Simulation summary

compound, space group, functional, position of the reflectivity dip [nm], reflectance at the dip [%]
Y2Pd4InSn3, P-4m2, DFT (r2SCAN), 420, 37